[r²SCAN] zinc-blende GaAs in F-43m, As on Ga's site next to O on As's site, charge -1: net Bader charge of one arsenic atom located 1.4 Å from the centre of the defect = 0.09 e, net Bader charge of one gallium atom located 2.2 Å from the centre of the defect = 0.69 e, ⟨q_Bader⟩ over 2 Ga atoms at 2.6 Å from the defect centre = 0.96 e, Bader charge of one As atom 3.5 Å from the defect center (lower value of the 2 types at that distance) = -0.58 e, mean Bader charge on the 2 As atoms in the higher-valued of 2 groups at 3.5 Å from the defect centre = -0.52 e, net Bader charge of one arsenic atom located 3.8 Å from the centre of the defect = -0.68 e